Computed values

Q: What does DFT (PBE) give for rhombohedral CrGaSe₂ (#166)?
A: The site magnetic moment (max.) is 2.97 μ_B, the Js is 0.43 T, the magnitude of the spin polarization at the Fermi level is 88 % and the FM stabilisation energy against the most favourable competing order is 20 meV per magnetic atom.

Q: What does HSE06 hybrid DFT give for orthorhombic FISn (#62)?
A: The calculated smallest direct band-gap energy Eg,dir is 3.38 eV.

Q: What does HSE06 hybrid DFT give for monoclinic Cl₂NbS₂ (#12)?
A: The calculated bandgap energy is 2.40 eV.
In experiments on it, the band gap is 1.89 eV (single crystal, 298 K, indirect, optical absorption).

Q: What does r2SCAN meta-GGA give for U2N2Se (P-3m1)?
A: The theoretical density is 10.81 g/cc, the signed distance to the hull of all other phases (positive above) is -135 meV per atom, the atomisation energy per atom is 6.42 eV atom⁻¹ and the DOS at EF is 0.78 per eV per atom.